First-principles data

DFT-PBEsol run on Ta4W18AsP (P4mm) finished: bulk modulus B_0 = 283 GPa
RPBE run on Ni2B(211) (I4/mcm), slab: large finished: *COOH adsorption energy ΔE from RPBE = -0.45 eV, *HCOO adsorption energy ΔE from RPBE = -0.93 eV, COOH adsorption energy minus HCOO adsorption energy using the RPBE functional = 0.48 eV
DFT-r2SCAN run on W42Tc6Si11 (Pm) finished: G = 164 GPa, tensile modulus = 414 GPa
DFT-r2SCAN run on Sm3Ru4Ge13 (P-4m2) finished: ρ_calc = 7.22 g/cm³, energy above the convex hull of competing phases = 100 meV/atom, electronic DOS g(E_F) = 0.30 per eV per atom
RPBE run on Dy3Co11B4(0001) (P6/mmm) finished: DFT (RPBE) adsorption energy for N* = -1.13 eV
DFT-r2SCAN run on Ni3IrPt2(001) (C2/m), slab: large finished: O adsorption energy (r2SCAN) = 0.87 eV
DFT-r2SCAN run on ilmenite-type LiNbO3 (R-3) finished: ρ_calc = 4.41 g/cm³, cohesive energy = 6.07 eV per atom; vs measured: LiNbO3 (R3c): density 4.7 g/cm³ (single crystal, trigonal 3m)
DFT-r2SCAN run on YSbCl3 (P-3) finished: ε_elec from r2SCAN = 4.48